[DFT (r2SCAN)] MnSiN2 (Pna21): bulk modulus B = 193 GPa